Computed values

Within GGA-PBEsol, Mn3SnGe2 (manganese tin germanide) in #191 is found to have a C13 of 72.59 GPa, a C33 of 251.8 GPa, a C44 of 79.42 GPa, a maximum local spin moment of 1.993 Bohr magnetons, a polycrystalline Poisson's ratio ν (Hill average) of 0.243 and a longitudinal wave velocity of the polycrystalline aggregate of 5.822 km/s.
Within r2SCAN meta-GGA, ZrSn2S6 (zirconium tin sulfide) in #148 is found to have a hole effective mass m_h* harmonically averaged over directions of 0.731 mₑ.